Computed values

According to RPBE, an iron adatom on platinum (111) (unreacted adsorbed state) (remark: the same calculation in r2SCAN+rVV10 missed its lab check) has an atomic binding energy to the surface, referenced to the atom in vacuum (positive if bound) of 3.90 eV.
At the DFT-PBEsol level, an isolated Ti adatom on NH-terminated TiN(111) (1 ML NH on the sites of the next N layer) (not restricted to non-reactive adsorption) (remark: the same calculation in r2SCAN+rVV10 missed its lab check; it reacts with the surface, and a lower structure may well be missing; an idealized termination) shows an atomic binding energy to the surface, referenced to the atom in vacuum (positive if bound) of 6.78 eV.
According to HSE06+D3(BJ)//r2SCAN+rVV10, a single Bi adatom on a free monolayer of MoS2, with one top S in 16 missing (unreacted with the surface) (remark: the same calculation in r2SCAN+rVV10 missed its lab check) has an atomic binding energy to the surface, referenced to the atom in vacuum (positive if bound) of 3.73 eV.
At the DFT-PBEsol level, a single Ti adatom on β-Si3N4(10-10) with 4.5 NH2 and 4.5 NH per nm² (unreacted adsorbed state) (remark: the same calculation in r2SCAN+rVV10 missed its lab check; may include a change of the surface itself) shows an atomic binding energy to the surface, referenced to the atom in vacuum (positive if bound) of 1.83 eV.
At the DFT-PBEsol level, a single Nb atom adsorbed on Ru(0001) with a monolayer of H in the fcc hollow sites (unreacted adsorbed state) (remark: the same calculation in r2SCAN+rVV10 missed its lab check; rests on an intact structure that is metastable against reacting with the surface; the program warned about an electronic state) shows an atomic binding energy to the surface, referenced to the atom in vacuum (positive if bound) of 6.10 eV.
According to HSE06+D3(BJ)//r2SCAN+rVV10, a single Zn adatom on α-cristobalite SiO2(101) with 2.4 OSiMe3 and 2.4 OH per nm² (unreacted with the surface) (remark: the same calculation in r2SCAN+rVV10 missed its lab check; an atom lies within the surface) has an atomic binding energy to the surface, referenced to the atom in vacuum (positive if bound) of 0.39 eV.
According to DFT-PBEsol, Nb adatom on clean wz-ZnO(10-10), single-adatom limit (unreacted adsorbed state) (remark: the same calculation in r2SCAN+rVV10 missed its lab check; rests on an intact structure that is metastable against reacting with the surface; the program warned about an electronic state) has an atomic binding energy to the surface, referenced to the atom in vacuum (positive if bound) of 3.92 eV.
According to HSE06+D3(BJ)//r2SCAN+rVV10, a single Au adatom supported on a MoTe<sub>2</sub> monolayer sheet (unreacted adsorbed state) (remark: the same calculation in r2SCAN+rVV10 missed its lab check) has an atomic binding energy to the surface, referenced to the atom in vacuum (positive if bound) of 1.38 eV.
At the RPBE level, Re/W<sub>2</sub>N(001) (single adatom, clean surface, tetragonal β-Mo<sub>2</sub>N structure type) (not restricted to non-reactive adsorption) (remark: the same calculation in r2SCAN+rVV10 missed its lab check; it reacts with the surface, and a lower structure may well be missing; the surface is metastable, as it has a lower form) shows an atomic binding energy to the surface, referenced to the atom in vacuum (positive if bound) of 6.43 eV.
According to DFT-PBEsol, a single Nb adatom supported on a MoSe<sub>2</sub> monolayer sheet (unreacted adsorbed state) (remark: the same calculation in r2SCAN+rVV10 missed its lab check; the program warned about an electronic state) has an atomic binding energy to the surface, referenced to the atom in vacuum (positive if bound) of 2.69 eV.